DFT (r2SCAN) gives tetragonal Sr3Cu2O6 (I4/mmm) (remark: the crystal is unstable) an energy to give off O2 of -0.51 eV per molecule. r2SCAN+U gives CoGeO3 (C2/c) (remark: the crystal is unstable) an energy to give off O2 of 5.23 eV per molecule.